formula & symmetry & system & functional & result \\
\hline
PtHfGe (210) & Pnma, orthorhombic & - & r2SCAN & E_surf 1.5 J/m^2 \\
SnSb2Te4 & R3m & (11-20) surface & r²SCAN+rVV10 & E_surf 0.5 J/m^2 \\
Cu6Pt (11-20) & R-3m, rhombohedral & - & r2SCAN & work function Φ 4.9 eV \\
Ta4Sr5O15 & P-3m1, trigonal & - & HSE06 & total magnetic moment per atom 0.0 μB per atom \\
MoSn7Hg8Ag16Se32 & Cm, monoclinic & - & r²SCAN+rVV10 & formation energy from the elements -0.2 eV/atom \\
GeTe3 (110) & Pmm2, orthorhombic & - & r²SCAN+rVV10 & E_surf 0.3 J/m^2 \\
ThBa2S4 & Cc, monoclinic & no spin & r2SCAN & formation energy from the elements -2.4 eV/atom \\
La5Ge2Bi2 & Cmce, orthorhombic & - & r²SCAN+rVV10 & formation energy from the elements -1.1 eV/atom \\